First-principles data

* O vacancy near where Al₂O₃ meets the cation-terminated (001) face of In₀.₅Ga₀.₅As, 0.1 Å into the In0.5Ga0.5As from interface 1, the upper cation-terminated (001) face of In0.5Ga0.5As against Al2O3, total charge 0, reaction: the O vacancy + H2 → 2 H on its cations: HSE06 + transition-state theory with a kT/h prefactor (remark: one path at one site in one model; an end point may not be fully relaxed; not checked against measurements) log10 of the zero-point-corrected forward rate per second (at 125 °C) -12.3, log10 of the zero-point-corrected forward rate per second (at 400 °C) -1.8, log10 of the zero-point-corrected reverse rate per second (at 125 °C) 3.1, log10 of the zero-point-corrected reverse rate per second (at 400 °C) 7.4
* an O vacancy near the interface of amorphous SiO2 on amorphous InGaZnO4 (model 2), 0.5 Å into the amorphous SiO2 from interface 2, total charge +1, reaction: H in the O vacancy → the vacancy + H on a nearby anion: HSE06 + transition-state theory with a kT/h prefactor (remark: one path at one site in one model; not checked against measurements) log10 of the zero-point-corrected forward rate per second (at 125 °C) -20.8, log10 of the zero-point-corrected forward rate per second (at 400 °C) -6.8
* single O vacancy in the near-interface region of an amorphous Al₂O₃/(2̄01)-oriented β-Ga₂O₃ structure, 5.0 Å into the amorphous Al2O3 from interface 1, total charge +1, reaction: H in the O vacancy → the vacancy + H on a nearby anion: HISS + transition-state theory with a kT/h prefactor (remark: one path at one site in one model; the reactants have a lower arrangement; not checked against measurements) log10 of the zero-point-corrected forward rate per second (at 125 °C) -23.1, log10 of the zero-point-corrected forward rate per second (at 400 °C) -8.2
* threefold-coordinated Si with back bonds to one Ge, one O and one Si near the interface of HfO₂/SiO₂ on Si-strained Si₀.₇₅Ge₀.₂₅(001), 0.6 Å into the Si0.75Ge0.25 from interface 1, the upper (001) face of Si0.75Ge0.25 against SiO2, total charge 0, reaction: Si-H + H′2 → Si-H′ + HH′: r2SCAN+rVV10 + transition-state theory with a kT/h prefactor (remark: one path at one site in one model; more than one step, with one saddle converged; the same calculation in HSE06 missed its lab check) log10 of the zero-point-corrected forward rate per second (at 125 °C) -9.3, log10 of the zero-point-corrected forward rate per second (at 400 °C) 0.0, log10 of the zero-point-corrected reverse rate per second (at 125 °C) -14.1, log10 of the zero-point-corrected reverse rate per second (at 400 °C) -2.9
* O vacancy near the amorphous Al₂O₃/amorphous InGa₃Zn₂O₈ interface, 2.3 Å into the amorphous InGa3Zn2O8 from interface 2, total charge +2, reaction: H in the O vacancy + H on a nearby anion → the vacancy + H2: HSE06 + transition-state theory with a kT/h prefactor (remark: one path at one site in one model; the H2 is bound to the site; may include a change elsewhere in the stack; more than one step, with one saddle converged; the reactants have a lower arrangement; not checked against measurements) log10 of the zero-point-corrected forward rate per second (at 125 °C) -4.7, log10 of the zero-point-corrected forward rate per second (at 400 °C) 2.7
* Si_3≡C• defect near the interface of SiO₂ on the polar faces of 4H-SiC, 0.8 Å into the 4H-SiC from interface 2, the C face, (000-1), of 4H-SiC against SiO2, total charge 0, reaction: C• + NH3 → C-NH2 + H: HISS + transition-state theory with a kT/h prefactor (remark: one path at one site in one model; not checked against measurements) log10 of the zero-point-corrected forward rate per second (at 125 °C) -30.3, log10 of the zero-point-corrected forward rate per second (at 400 °C) -12.4, log10 of the zero-point-corrected reverse rate per second (at 125 °C) -3.7, log10 of the zero-point-corrected reverse rate per second (at 400 °C) 3.3
* threefold-coordinated Si atom with one dangling bond and three Si neighbours, near the interface between SiO₂ and Si(001), 0.7 Å into the Si from interface 2, total charge +1, reaction: Si-H + H on an anion → bare Si + H2: HISS + transition-state theory with a kT/h prefactor (remark: one path at one site in one model; an end point may not be fully relaxed; the reactants have a lower arrangement; the same calculation in HSE06 missed its lab check) log10 of the zero-point-corrected forward rate per second (at 125 °C) 8.3, log10 of the zero-point-corrected forward rate per second (at 400 °C) 10.4
* Ga dangling bond back-bonded to three N atoms near the interface of Si₃N₄ on the polar faces of GaN, 0.6 Å into the GaN from interface 1, the Ga face, (0001), of GaN against Si3N4, total charge 0, reaction: Ga• + H2 → Ga-H + H: RPBE + transition-state theory with a kT/h prefactor (remark: one path at one site in one model; the released atom ends up bonded, not free; the H2 is bound to the site; not checked against measurements) log10 of the zero-point-corrected forward rate per second (at 125 °C) 5.4, log10 of the zero-point-corrected forward rate per second (at 400 °C) 8.7, log10 of the zero-point-corrected reverse rate per second (at 125 °C) -1.0, log10 of the zero-point-corrected reverse rate per second (at 400 °C) 4.9
* near-interface regular In–O bond, a-Al₂O₃ on a-In₃GaZn₂O₈, 1.7 Å into the amorphous In3GaZn2O8 from interface 1, total charge 0, reaction: among the atoms of In-O + HF, a step that breaks In-O, Zn-O, O-Al and O-H and forms Ga-F, In-O, In-O and O-H: RPBE + transition-state theory with a kT/h prefactor (remark: one path at one site in one model; a more direct path may be much lower; not checked against measurements) log10 of the zero-point-corrected forward rate per second (at 125 °C) 0.9, log10 of the zero-point-corrected forward rate per second (at 400 °C) 6.1, log10 of the zero-point-corrected reverse rate per second (at 125 °C) -7.2, log10 of the zero-point-corrected reverse rate per second (at 400 °C) 1.2
* O vacancy near the amorphous HfO₂/amorphous InGa₃Zn₂O₈ interface, 6.3 Å into the amorphous InGa3Zn2O8 from interface 2, total charge +1, reaction: H in the O vacancy → the vacancy + H on a nearby anion: r2SCAN + transition-state theory with a kT/h prefactor (remark: one path at one site in one model; not checked against measurements) log10 of the zero-point-corrected forward rate per second (at 125 °C) -1.9, log10 of the zero-point-corrected forward rate per second (at 400 °C) 4.4, log10 of the zero-point-corrected reverse rate per second (at 125 °C) -8.5, log10 of the zero-point-corrected reverse rate per second (at 400 °C) 0.5
* a regular Al-O bond near the interface of amorphous Al2O3 on amorphous InGaZn4O7, 0.9 Å into the amorphous Al2O3 from interface 1, total charge 0, reaction: Al-O + H2 → Al-H + H-O: HSE06 + transition-state theory with a kT/h prefactor (remark: one path at one site in one model; the reactants have a lower arrangement; not checked against measurements) log10 of the zero-point-corrected forward rate per second (at 125 °C) 2.0, log10 of the zero-point-corrected forward rate per second (at 400 °C) 6.7
* Si dangling bond back-bonded to three Si atoms near the interface of a Si(001)/SiO₂/HfO₂ stack, 0.6 Å into the Si from interface 4, the lower (001) face of Si against SiO2, total charge 0, reaction: Si-H → H in one of that atom's back bonds: RPBE + transition-state theory with a kT/h prefactor (remark: one path at one site in one model; the same calculation in HSE06 missed its lab check) log10 of the zero-point-corrected forward rate per second (at 125 °C) -3.3, log10 of the zero-point-corrected forward rate per second (at 400 °C) 3.5, log10 of the zero-point-corrected reverse rate per second (at 125 °C) 10.8, log10 of the zero-point-corrected reverse rate per second (at 400 °C) 11.9